Simulation summary

Ga₄Ru₂CoY (R-3m) by r2SCAN -> formation energy from the elements -0.40 eV per atom
CsLiCeBr5 (C2/c) by r2SCAN+U -> formation energy from the elements -2.06 eV per atom
KCeAgTe4 (Pmmn) by r2SCAN+rVV10 -> formation energy from the elements -1.01 eV per atom
Au₃Ge (Pmmn) by r2SCAN -> formation energy from the elements 0.07 eV per atom
W₃Nb₂Ta₄ (P-3m1) by r2SCAN -> formation energy from the elements -0.06 eV per atom
CaMnOS (Cmc21) by r2SCAN -> formation energy from the elements -2.21 eV per atom
CoP₂ (cobalt diphosphide) (Pnnm) by r2SCAN -> formation energy from the elements -0.48 eV per atom
C₁₅H₁₀N₂S (P-1) by r2SCAN+rVV10 -> formation energy from the elements 0.06 eV per atom
TlPb₂Br₅ (thallium dilead pentabromide) (I4/mcm) by r2SCAN+rVV10 -> formation energy from the elements -1.05 eV per atom
AlNaRb₂H₆ (Fm-3m) by r2SCAN -> formation energy from the elements -0.33 eV per atom
CrSc₃B₇ (Cmcm) by r2SCAN -> formation energy from the elements -0.81 eV per atom
Cu₃MgBa₂As₄ (P-4m2) by r2SCAN -> formation energy from the elements -0.73 eV per atom
Cs₃GeTe₃ (C2/c) by r2SCAN+rVV10 -> formation energy from the elements -1.01 eV per atom
Cr₂MnCuO₆ (R3) by r2SCAN+U -> formation energy from the elements -1.88 eV per atom
SnIn₃Mg₃ (P6₃/m) by r2SCAN -> formation energy from the elements -0.02 eV per atom
Bi₂Pd₉Ti (P4/mmm) by r2SCAN -> formation energy from the elements -0.35 eV per atom
BaAlSi4O3N5 (Cmc21) by r2SCAN -> formation energy from the elements -2.02 eV per atom
Ag₃NaBr₄ (I-42m) by r2SCAN+rVV10 -> formation energy from the elements -0.68 eV per atom
Ba2Au3SnSb4 (P-4m2) by r2SCAN+rVV10 -> formation energy from the elements -0.58 eV per atom
Cu2P3O9 (C2/m) by r2SCAN+U -> formation energy from the elements -1.94 eV per atom
AlMo₄Nb₅ (P4/mmm) by r2SCAN -> formation energy from the elements -0.16 eV per atom
Pt₂RhSr₆ (P-31m) by r2SCAN -> formation energy from the elements -0.50 eV per atom
Gd₂H₂I₃Cl (P3m1) by r2SCAN+rVV10 -> formation energy from the elements -1.55 eV per atom
UKRb₂S₄ (P2/m) by r2SCAN+rVV10 -> formation energy from the elements -1.59 eV per atom
WErB₄ (Pbam) by r2SCAN -> formation energy from the elements -0.66 eV per atom
Cs3Pm2SmTe6 (C2/m) by r2SCAN+rVV10 -> formation energy from the elements -1.68 eV per atom
Ca₃K₂Si₃O₁₀ (C2/c) by r2SCAN -> formation energy from the elements -3.06 eV per atom
Mn₃Ag₂Cl₈ (R-3m) by r2SCAN+U -> formation energy from the elements -1.32 eV per atom
Cu₉Ni₂La₃ (Immm) by r2SCAN -> formation energy from the elements -0.14 eV per atom
Ga₃AgCu₄La₂ (P-4m2) by r2SCAN -> formation energy from the elements -0.38 eV per atom
AlFe₃Ta₂ (P6₃/mmc) by r2SCAN -> formation energy from the elements -0.24 eV per atom
La6PuO12 (R-3) by r2SCAN+U -> formation energy from the elements -3.63 eV per atom